Within r²SCAN, Zr₂PdGa intermetallic [Amm2, No. 38] is found to have a log moment slope with log volume of 5.32 and a hydrostatic bulk modulus of 128 GPa.

Within r²SCAN, the nickel titanium sulfide Ni₃TiS₄ [P-43m, No. 215] is found to have a log moment slope with log volume of 1.48 and a hydrostatic bulk modulus of 40.8 GPa.